Computed values

ordered TaSn<sub>0.5</sub>Si<sub>1.5</sub>C<sub>3</sub> [P1], in the Ge<sub>2</sub>SnSi<sub>3</sub>C<sub>6</sub> lattice | HSE06 | near-Fermi-level density of states (DOS, window half-width ≈ 0.4 eV) 0.168 states/eV per atom
Ta2NbGe3C6 [P3m1] | LDA | near-Fermi-level density of states (DOS, window half-width ≈ 0.4 eV) 0.357 states/eV per atom
ordered Ta<sub>0.5</sub>Nb<sub>0.5</sub> [Pmm2] | LDA | near-Fermi-level density of states (DOS, window half-width ≈ 0.4 eV) 1.415 states/eV per atom
ZrNbW<sub>4</sub>Cr<sub>2</sub>N<sub>4</sub> [I4mm] | OFR2 | near-Fermi-level density of states (DOS, window half-width ≈ 0.4 eV) 0.359 states/eV per atom